Simulation summary

1. SnGe<sub>4</sub>S<sub>2</sub>Te<sub>3</sub> (space group Cm): r2SCAN heat of formation -0.1 eV per atom
2. In<sub>2</sub>ZnHf (space group C2/m): r2SCAN cell parameter a 6.087 Å, b-axis lattice constant 6.064 Å, unit cell dimension c 4.270 Å, volumetric mass density 9.978 g/cm3, average nearest-neighbor distance ⟨d<sub>NN</sub>⟩ 3.022 Å, mean Hf–neighbor distance (12 nearest neighbors) 3.032 Å
3. ZnCuBa<sub>4</sub> (space group P4/mmm), at the lattice parameters of Ba<sub>4</sub>AgZn: r²SCAN+SOC electronic density of states near the Fermi level (within about 0.2 eV) 1.106 states/eV per atom
4. Hg<sub>3</sub>Se<sub>2</sub>S (space group Cm): PBEsol maximum zone-centre phonon frequency ω<sub>max</sub> of the modelled cell 255.8 cm-1
5. RbCsS (space group R-3m): SCAN (remark: doubtful: it includes the strain energy of another functional's geometry) heat of formation -1.2 eV per atom
6. AlZn<sub>2</sub>NaTe<sub>4</sub> (space group I-42m): HISS θ<sub>D</sub> from the mean sound velocity 190.2 K
7. Sn<sub>2</sub>PbSe<sub>2</sub>Te (space group P3m1): r²SCAN+SOC (remark: doubtful: it includes the strain energy of another functional's geometry) heat of formation -0.4 eV per atom
8. HgSr<sub>2</sub>F<sub>6</sub> (space group Immm): TASK (remark: doubtful) direction-averaged hole mass m<sub>h</sub> (harmonic mean) 3.626 m_e
9. AsBr₆Li₂Tl (space group R-3): PBEsol C<sub>13</sub> 8.54 GPa, C<sub>33</sub> 22.38 GPa, C<sub>44</sub> 6.94 GPa, polycrystalline Poisson's ratio ν (Hill average) 0.266, polycrystalline longitudinal sound velocity 2.527 km s⁻¹, speed of sound (shear waves, polycrystal) 1.426 km s⁻¹
10. LiScCaS<sub>3</sub> (space group C2/m): WC (remark: doubtful: it includes the strain energy of another functional's geometry) heat of formation -2.0 eV per atom
11. Zn2Cd2SeTe3 (space group Amm2): TASK direction-averaged hole mass m<sub>h</sub> (harmonic mean) 0.284 m_e
12. Ag<sub>3</sub>Rb<sub>3</sub>Sb<sub>2</sub> (space group R-3m): r2SCAN cell volume per atom 34 A^3/atom
13. Sn<sub>2</sub>AgCuN<sub>2</sub>O<sub>2</sub> (space group Pm): PBEsol wavenumber of the lowest-lying optical phonon at the Brillouin zone centre (negative if imaginary) 36.94 cm-1
14. Si5C (space group P3m1): PET-OMat-S (machine-learned potential) wavenumber of the lowest-lying optical phonon at the Brillouin zone centre (negative if imaginary) 99.26 cm-1
15. Mo<sub>2</sub>ZrN<sub>3</sub> (space group P4/mmm): LDA computed VBM–CBM gap 0.0 eV
16. CdGa2PbAs4 (space group I-42m): MACE-MPA-0 (machine-learned potential) bulk modulus K 49 GPa
17. HfTe (space group I41md): optB88-vdW computed VBM–CBM gap 0.0 eV
18. PbGe<sub>3</sub>Se<sub>2</sub>Te<sub>2</sub> (space group Cm): PBEsol volumetric mass density 6.750 g/cm3, average nearest-neighbor distance ⟨d<sub>NN</sub>⟩ 2.765 Å, b-axis lattice constant 4.138 Å, unit cell dimension c 7.235 Å, β angle of the conventional unit cell 99.70 degrees, mean Pb-site bond distance (CN = 6) 3.096 Å
19. Al<sub>5</sub>ZrTi<sub>2</sub> (space group I4/mmm): PET-OMAD-S (machine-learned potential) (remark: without LO-TO splitting) highest Γ-point phonon frequency 321 cm-1
20. Al<sub>3</sub>InN<sub>2</sub>Sb<sub>2</sub> (space group R3m): r2SCAN (remark: without LO-TO splitting) highest Γ-point phonon frequency 712 cm-1
21. boron nitride (space group Fmm2): r²SCANh computed VBM–CBM gap 4.7 eV [expt.: BN (phase not stated): band gap 5.9 eV (298 K)]
22. AlCoGe (space group P4/nmm): HSE06 cell volume per atom 14 A^3/atom
23. face-centered cubic palladium, +3.6% uniaxial deformation along [110], cell otherwise fixed: rSCAN electronic density of states near the Fermi level (within about 0.2 eV) 2.199 states/eV per atom, average Fermi velocity 2.865 10⁵ m/s, direction-averaged Drude plasma frequency 7.128 eV, bulk resistivity × MFP, directional mean 4.501 10⁻¹⁶ Ω m², strain-induced change in total energy 13.67 meV/atom, σ (uniaxial, tension positive) 7.628 GPa [expt.: unstrained Pd (Fm-3m): plasma energy 5.5 eV]
24. Ca4N2ClI (space group P-6m2), -3% uniaxial strain along [11-20], other dimensions held: G0W0+BSE binding energy of the first direct exciton 0.628 eV, lowest dipole-allowed exciton energy 3.399 eV, RI at 589 nm (incl. excitons) 2.283